Within HSE06 on r²SCAN+rVV10 geometries, wurtzite GaN with titanium substituted on 12.5% of cation sites and a compensating cation-vacancy concentration of 4.17% of cation sites (stress-free, single Ga40Ti6N48 special quasirandom structure, lowest-barrier path found without constraints for polarization reversal in 48 formula units) is found to have a computed band gap (at the transition state) of 2.66 eV. Within HSE06 on r²SCAN+rVV10 geometries, monoclinic (P21/c) Hf0.5Zr0.5O2 with Y on 3.12% of the cation sites, Ga on 3.12% of the cation sites and compensating vacancies on 1.56% of the O sites (stress-free, one quasi-random Hf15Zr15YGaO63 cell) (remark: not checked against measurements) is found to have a computed band gap (counting any defect levels) of 5.24 eV. the Ruddlesden-Popper form of Ba2ZrO4 ((001)-oriented film under -2% biaxial strain, space group I4/mmm) was studied in HSE06 on r²SCAN+rVV10 geometries (remark: not checked against measurements), where its computed band gap equals 4.80 eV. Within HSE06 on r²SCAN+rVV10 geometries, non-polar orthorhombic (Pbcn) Hf0.5Zr0.5O2 with Ti on 37.5% of the cation sites (stress-free, one quasi-random Ti12Hf10Zr10O64 cell) (remark: not checked against measurements) is found to have a computed band gap (counting any defect levels) of 4.66 eV.